First-principles data

## H-covered GaN(0001), reaction SiH4(g) + H* → SiH3* + H2(g) (exchange with a surface group; the molecule's Si atom gives one of its own H atoms to the leaving group, and takes the surface's) at a surface Ga atom, H on three top atoms in four, 1.05 nm² cell
r²SCAN+rVV10 results
Si–Ga distance for the bond formed in the reaction, in the product: 2.40 angstrom
Si–H distance for the bond formed in the reaction, in the product: 1.51 angstrom